First-principles data

bare Co(0001), ordered monolayer of the sulfonic acid C8H18O3S (R-SO3H → RSO3* + ½ H2, R = octyl), 3.17 molecules per nm², 1 per cell / optB88-vdW on rev-vdW-DF2 geometries (remark: not checked against measurements; uncertain by about 0.2 μB) / change in the ferromagnetic slab's spin moment on coating 0.0 μB per molecule